Calculated properties

Formula & Symmetry & Theory & Remark & Bulk/shear modulus ratio & Longitudinal sound velocity [km/s] & v$_t$ [km/s] & Debye velocity [km/s] & Θ$_D$ [K] & κ$_L$,min [W/m·K] \\
\hline
Cu$_3$MnV$_4$O$_{14}$ & P1, triclinic & r²SCAN+U & - & 2.27 & 5.26 & 2.77 & 3.10 & 387 & 1.1 \\
Mg$_2$CdTeSe$_2$ & Cmc2$_1$, orthorhombic & r²SCAN+rVV10 & - & 3.18 & 3.96 & 1.86 & 2.10 & 204 & 0.45 \\
TaV$_2$Al & P4/mmm, tetragonal & r²SCAN & metallic, and in good metals electrons carry most of the heat & 1.54 & 5.71 & 3.37 & 3.73 & 446 & 1.1 \\
Mn$_2$RhIr & I4/mmm, tetragonal & r²SCAN & metallic, and in good metals electrons carry most of the heat & 1.59 & 5.42 & 3.17 & 3.51 & 439 & 1.2 \\
InZrTe & I4/mmm, tetragonal & r²SCAN & metallic, and in good metals electrons carry most of the heat & 1.75 & 4.44 & 2.53 & 2.81 & 289 & 0.63 \\
Au$_6$InSb & I4/mmm, tetragonal & r²SCAN & metallic, and in good metals electrons carry most of the heat & 5.46 & 3.04 & 1.17 & 1.32 & 147 & 0.41 \\
BaNd2CoS5 & I4/mcm & r²SCAN & - & 1.81 & 4.78 & 2.70 & 3.00 & 313 & 0.69 \\
MgCu$_5$Al$_2$ & P4/mmm, tetragonal & r²SCAN & metallic, and in good metals electrons carry most of the heat & 2.22 & 5.57 & 2.95 & 3.30 & 418 & 1.2 \\
C$_{22}$H$_{18}$O$_8$Zn & C2, monoclinic & r²SCAN+rVV10 & - & 2.64 & 3.42 & 1.71 & 1.92 & 267 & 0.83 \\
Ba$_2$CoSbO$_6$ & I4/mmm, tetragonal & r²SCAN+U & - & 1.51 & 6.00 & 3.56 & 3.94 & 495 & 1.3 \\
BaAl(BO$_3$)F$_2$ & P$\bar{6}$2c, hexagonal & r²SCAN & - & 1.83 & 5.52 & 3.10 & 3.45 & 447 & 1.2 \\
Li$_2$BaP$_2$O$_7$ & C2/c, monoclinic & r²SCAN & - & 1.65 & 5.55 & 3.22 & 3.57 & 459 & 1.2 \\
BaIr4B4 & P42/n & r²SCAN & metallic, and in good metals electrons carry most of the heat & 2.45 & 5.09 & 2.62 & 2.93 & 367 & 1.0 \\
Mg$_4$Pt$_2$Ag & R$\bar{3}$m, rhombohedral & r²SCAN & metallic, and in good metals electrons carry most of the heat & 2.53 & 4.15 & 2.11 & 2.37 & 269 & 0.68 \\
Hf$_3$PdPt$_2$In$_2$Al & Amm2, orthorhombic & r²SCAN & metallic, and in good metals electrons carry most of the heat & 2.14 & 4.40 & 2.36 & 2.63 & 296 & 0.72 \\
EuIrSi$_3$ & I4mm, tetragonal & r²SCAN & metallic, and in good metals electrons carry most of the heat & 1.86 & 5.09 & 2.85 & 3.17 & 362 & 0.89 \\
Ca$_3$Ir$_2$C & C2/c, monoclinic & r²SCAN & metallic, and in good metals electrons carry most of the heat & 3.18 & 4.01 & 1.89 & 2.13 & 228 & 0.56 \\
HfZr$_3$ & P6$_3$/mmc, hexagonal & r²SCAN & metallic, and in good metals electrons carry most of the heat & 2.12 & 4.47 & 2.40 & 2.68 & 280 & 0.63 \\
VCoRhPt & Pmmm, orthorhombic & r²SCAN & metallic, and in good metals electrons carry most of the heat & 1.67 & 5.46 & 3.15 & 3.50 & 439 & 1.2 \\
Y$_6$C$_2$Te$_3$Se & C2/m, monoclinic & r²SCAN & metallic, and in good metals electrons carry most of the heat & 1.53 & 5.06 & 2.99 & 3.31 & 342 & 0.74 \\
Zr$_5$TiAl$_3$ & P6$_3$/mcm, hexagonal & r²SCAN & metallic, and in good metals electrons carry most of the heat & 1.78 & 5.89 & 3.34 & 3.71 & 406 & 0.95 \\
ZrFe5Si3 & P4/mmm & r²SCAN & metallic, and in good metals electrons carry most of the heat & 2.09 & 6.50 & 3.51 & 3.92 & 496 & 1.4 \\
Sc$_3$NiIr$_2$ & P$\bar{3}$m1, trigonal & r²SCAN & metallic, and in good metals electrons carry most of the heat & 2.72 & 4.84 & 2.40 & 2.70 & 317 & 0.83 \\
Ba$_5$YS$_6$ & C2/m, monoclinic & r²SCAN+rVV10 & metallic, and in good metals electrons carry most of the heat & 1.74 & 4.57 & 2.61 & 2.90 & 278 & 0.56 \\
Y2Pt3CuGa4 & P-4m2 & r²SCAN & metallic, and in good metals electrons carry most of the heat & 5.25 & 4.02 & 1.57 & 1.78 & 201 & 0.58 \\
SrIr$_6$Si$_4$ & P$\bar{6}$m2, hexagonal & r²SCAN & metallic, and in good metals electrons carry most of the heat & 2.13 & 5.34 & 2.87 & 3.21 & 388 & 1.0 \\
Y2Co & C2/m & r²SCAN & metallic, and in good metals electrons carry most of the heat & 1.77 & 4.06 & 2.30 & 2.56 & 261 & 0.56 \\
NaBaBi & P$\bar{6}$2m, hexagonal & r²SCAN+rVV10 & - & 1.41 & 3.05 & 1.84 & 2.04 & 183 & 0.34 \\
V$_5$Mn$_4$Ga & P4/mmm, tetragonal & r²SCAN & metallic, and in good metals electrons carry most of the heat & 1.36 & 5.35 & 3.26 & 3.60 & 449 & 1.2 \\
BaW$_2$O$_4$(PO$_4$)$_2$ & P2$_1$/c, monoclinic & r²SCAN & - & 1.61 & 4.75 & 2.77 & 3.07 & 383 & 1.0 \\
Na$_2$CuFeF$_7$ & Cc, monoclinic & r²SCAN+U & - & 2.15 & 5.11 & 2.74 & 3.06 & 392 & 1.1 \\
Sr$_3$Ir$_2$H$_{12}$ & P$\bar{3}$m1, trigonal & r²SCAN & - & 2.33 & 3.54 & 1.85 & 2.07 & 272 & 0.78 \\